Ge(100)-(2×1) with one OH and one H on each dimer, all OH on the same side of the dimer row, after replacing 1.6 OH per nm² by F, removal of one surface atom as GeF2(g), periodic surface cell, 1.28 nm² in area by rev-vdW-DF2//r²SCAN+rVV10 (remark: not checked against measurements; an upper bound) -> removal energy of the most easily removed site found, with surface species providing any ligands 2.61 eV